DFT results

* NbMoSe4 (#6): LDA (remark: doubtful: it includes the strain energy of another functional's geometry) formation enthalpy -0.80 eV/atom
* Ni3Ir2Si5 (#12): GGA-PBEsol formation enthalpy -0.41 eV/atom
* CoRu2Ni (#123): GGA-PBEsol formation enthalpy 0.16 eV/atom
* CoPtGeSi (#26): HSE formation enthalpy -0.47 eV/atom